DFT results

[HISS] InGaZnO4 (IGZO) (P2/m), oxygen–oxygen complex (O(i)–O(i)), ordered cation arrangement, net magnetization 0 μB (q = +2), 1 μB (q = +1), local-minimum rather than ground-state structure for q = +2 (remark: one charge is never the lowest (negative U); the pair isn't bound at some charges): configuration coordinate displacement ΔQ for the +2/+1 transition = 7.78 amu^½ Å, largest shift in atomic position between the relaxed +2 and +1 charge states = 0.96 angstrom
[HSE06] 4H-silicon carbide, magnesium–vacancy complex (MgSi–VSi), Si_k–Si_k site pair, M(q = 0) = 0 μ_B, M(q = -1) = 1 μ_B, with the q = 0 state metastable (remark: the same atoms are lower as another defect; may be a broken-symmetry spin state): configuration coordinate displacement ΔQ for the 0/-1 transition = 0.90 amu^½ Å, largest shift in atomic position between the relaxed 0 and -1 charge states = 0.12 angstrom
[HSE06] c-silicon, gold–lithium complex (Au(Si)–Li(i)), spin magnetic moments of 2 and 1 μB in charge states 0 and -1, respectively (remark: the spin is unsure): configuration coordinate displacement ΔQ for the 0/-1 transition = 1.74 amu^½ Å, largest shift in atomic position between the relaxed 0 and -1 charge states = 0.08 angstrom
[HISS] sinoite (disilicon dinitride oxide), bismuth substitutional on silicon (BiSi), spin magnetic moments of 0 and 1 μB in charge states +1 and 0, respectively: configuration coordinate displacement ΔQ for the +1/0 transition = 4.20 amu^½ Å, largest shift in atomic position between the relaxed +1 and 0 charge states = 0.43 angstrom
[HISS] zircon-type hafnium silicate, vanadium substitutional on hafnium, spin magnetic moments of 0 and 1 μB in charge states +1 and 0, respectively: configuration coordinate displacement ΔQ for the +1/0 transition = 1.73 amu^½ Å, largest shift in atomic position between the relaxed +1 and 0 charge states = 0.11 angstrom
[HISS] alpha-alumina, beryllium substitutional on aluminum (BeAl), spin magnetic moments of 3 and 2 μB in charge states +2 and +1, respectively (remark: the spin is unsure): configuration coordinate displacement ΔQ for the +2/+1 transition = 1.66 amu^½ Å, largest shift in atomic position between the relaxed +2 and +1 charge states = 0.17 angstrom
[DD-r2SCAN] wurtzite AlN (P63mc), C on N's site next to a vacancy of Al, net spin 1 μB at charge -1 and 0 μB at charge -2 (remark: one charge is never the lowest (negative U)): configuration coordinate displacement ΔQ for the -1/-2 transition = 1.18 amu^½ Å, largest shift in atomic position between the relaxed -1 and -2 charge states = 0.14 angstrom
[r²SCAN] baddeleyite-type hafnium oxide, magnesium–vacancy complex (MgHf–VO), oxygen site having 4 hafnium neighbours, mean distance 2.20 Å, excess of spin-up over spin-down worth 1 μB at charge -1 and 0 μB at charge -2, charge -1 relaxed to a metastable form: configuration coordinate displacement ΔQ for the -1/-2 transition = 2.81 amu^½ Å, largest shift in atomic position between the relaxed -1 and -2 charge states = 0.11 angstrom
[HSE06] β-Ga2O3 (C2/m), P on O's site, on the O site with 4 Ga neighbours at a mean 2.01 Å, net spin 0 μB at charge +5 and 1 μB at charge +4 (remark: it has rearranged away from the named sites; the same atoms are lower as another defect; one charge is never the lowest (negative U); an unsure charge correction): configuration coordinate displacement ΔQ for the +5/+4 transition = 4.12 amu^½ Å, largest shift in atomic position between the relaxed +5 and +4 charge states = 0.42 angstrom
[HISS] α-quartz silica, fluorine–hafnium complex (FO–HfSi), net spin moment: 1 μB for charge 0, 0 μB for charge -1, metastable defect configuration for charge 0 (remark: one charge is never the lowest (negative U); it has rearranged away from the named sites): configuration coordinate displacement ΔQ for the 0/-1 transition = 8.98 amu^½ Å, largest shift in atomic position between the relaxed 0 and -1 charge states = 1.24 angstrom
[HSE06] wurtzite gallium nitride, scandium–nitrogen complex (Sc(Ga)–N(i)), spin magnetic moments of 1 and 2 μB in charge states +2 and +1, respectively: configuration coordinate displacement ΔQ for the +2/+1 transition = 3.40 amu^½ Å, largest shift in atomic position between the relaxed +2 and +1 charge states = 0.51 angstrom
[r²SCAN] rutile GeO2 (P42/mnm), Fe on Ge's site, net spin 4 μB at charge 0 and 5 μB at charge -1, in a metastable form at charge 0 (remark: a lower electronic state was found): configuration coordinate displacement ΔQ for the 0/-1 transition = 1.18 amu^½ Å, largest shift in atomic position between the relaxed 0 and -1 charge states = 0.10 angstrom
[DD-r2SCAN] β-silicon nitride (P6_3/m), aluminum–oxygen complex (AlSi–ON), N site type: 3 × Si at mean 1.73 Å, spin polarization 1 μB at q = -1 and 0 μB at q = -2 (remark: one charge is never the lowest (negative U); the pair isn't bound at some charges): configuration coordinate displacement ΔQ for the -1/-2 transition = 2.09 amu^½ Å, largest shift in atomic position between the relaxed -1 and -2 charge states = 0.36 angstrom